Simulation summary

Within LDA, a 2D sheet of Sn2SSe (Amm2) (2 monolayers) (remark: doubtful) is found to have an electron affinity of 3.82 eV.